Calculated properties

1. YZnGa [Imm2], -3% uniaxial strain along [001]: PBEsol computed bandgap 0.00 eV
2. CuNiCo$_{2}$ [P2$_{1}$/m]: r2SCAN atomic volume 10.9 Å^3/atom